Compound & Space group & Case & experiment & Method & Remark & Result \\
\hline
Al$_{5}$PAsSb$_{3}$ & Imm2 & - & - & PET-MAD-S 1.6 (machine-learned potential) & - & bulk modulus 59 GPa \\
RbKC$_{2}$ (010) surface & Pnma & t$_{film}$ = 8.6 Å & - & r²SCAN & - & surface energy γ 0.29 J m-2 \\
Cu$_{2}$SnTe$_{3}$ & Cm & Zn$_{\mathrm{Cu}}$ center, substituted fraction x = 1/10 & - & HSE & - & density of states N(E) averaged over approximately E$_{F}$ ± 0.4 eV 0.257 states/eV per atom \\
Ca$_{2}$CuSb & I4/mmm & - & - & GGA-PBEsol & - & VRH shear modulus G 28.22 GPa; VRH-averaged elastic modulus E 70.22 GPa; C$_{11}$ 82.59 GPa; C$_{12}$ 29.43 GPa; C$_{13}$ 24.52 GPa; C$_{33}$ 89.09 GPa \\
TaAs & I4$_{1}$md & Nb$_{\mathrm{Ta}}$ center, substituted fraction x = 1/18 & - & SevenNet-l3i5+D3(BJ) (machine-learned potential) & - & substitutional energy -0.30 eV \\
Ge$_{11}$C & C2 & - & - & PET-MAD-S 1.6 (machine-learned potential) & - & minimum optical phonon frequency ω$_{min}$ at the Γ point (imaginary modes negative) 58.85 cm-1 \\
GaAl$_{3}$PAs$_{3}$ & Pmm2 & - & - & r²SCAN & - & computed largest spacing between adjacent energy levels near the Fermi level 1.701 eV; computed gap between the highest occupied and lowest unoccupied levels 1.701 eV \\
CuTiGe & I4/mmm & Al substituting for Ge, 1 in 18 & - & DFT-LDA & doubtful: it includes the strain energy of another functional's geometry & substitutional energy 0.83 eV \\
Hf$_{3}$TiP$_{4}$ (11$\bar{2}$0) surface & P3m1 & t$_{film}$ = 5.4 Å & - & r2SCAN+SOC & - & WF 4.15 eV \\
orthorhombic CaF$_{2}$ & - & Ba$_{\mathrm{Ca}}$ center, 25% Ba substitution & undoped CaF2 (Fm-3m): band gap 12.1 eV & GW (G0W0@r2SCAN) & - & computed largest spacing between adjacent energy levels near the Fermi level 10.53 eV; computed gap between the highest occupied and lowest unoccupied levels 10.53 eV \\
CsNaPo & P4/nmm & (100) surface, 5.4 Å film & - & GGA-PBEsol & - & valence band maximum below the vacuum level 3.01 eV \\
Hf3Au5 & P4/mmm & neutral Au vacancy (site 3 of 3), 32-atom cell & - & r²SCAN & - & average outward relaxation of the first-neighbor shell around the defect -0.064 Å; largest displacement of a host atom 0.175 Å \\